Computed values

CsCl-type YAl by SevenNet-0 (machine-learned potential) => arithmetic mean of the Voigt and Reuss shear moduli 18.95 GPa, modulus of elasticity (Hill average) 51.47 GPa, C11 69.02 GPa, C12 56.25 GPa, C44 37.68 GPa, Poisson's ratio (Hill) 0.358